Crystal  Symmetry  Method  Lowest zone-centre optic mode frequency (negative when imaginary) [cm-1]
MnNb<sub>2</sub>Ta<sub>2</sub>  I4/mmm, No. 139  PET-OMat-S (machine-learned potential)  62.83